Computed values

compound; symmetry; case; method; unit-cell edge length a [Å]; lattice parameter b [Å]; lattice parameter c [Å]; theoretical density [g/cm^3]; mean nearest-neighbour (NN) spacing [Å]; minimum distance from Ti to its nearest neighbors [Å]
Zr2TiPtSi4; Pm; -2% biaxial strain in the (001) plane; r2SCAN meta-GGA; 4.936; 3.642; 7.362; 6.748; 2.471; 2.652